Simulation summary

HSE06 hybrid DFT predicts that nitrogen substituting for oxygen together with added hydrogen near the amorphous Al2O3/amorphous InGaZn4O7 interface (d_int = 0.3 Å (in a-Al2O3, from interface #1)) (remark: one site in one model; includes a wider rearrangement of the stack; an unsure charge correction; not checked against measurements) has a hydrogen binding energy with respect to interstitial H 6.9 Å into amorphous InGaZn4O7 (positive = bound), Fermi level at the valence-band maximum of amorphous InGaZn4O7 of -1.02 eV.